Calculated properties

diamond cubic Si (space group No. 227), carbon interstitial neighboring a substitutional tellurium dopant (C_i–Te_Si), C1-symmetric defect with net charge +2 by PBEsol at r2SCAN's lattice → d_min(C–Si) at the defect (64-atom host supercell, 1 k-point) 1.804 Å
beta-Si3N4 (space group No. 176), nitrogen vacancy neighboring carbon substituting for nitrogen (V_N–C_N), Cs geometry, charge q = 0 by r²SCAN → length of the shortest C–Si bond at the defect center 1.681 Å, net μ_spin 0 μB
quartz (SiO2) (space group No. 154), gallium substituting for silicon neighboring carbon substituting for oxygen (Ga_Si–C_O), C1-symmetric defect with net charge -1 by HSE06 at r2SCAN's lattice → C-Si bond distance at the defect site 1.774 Å
alpha-Al2O3 (space group No. 167), silicon substituting for aluminum neighboring carbon substituting for oxygen (Si_Al–C_O), C1-symmetric defect with net charge -1 by HSE06 at r2SCAN's lattice → C-Si bond distance at the defect site 1.727 Å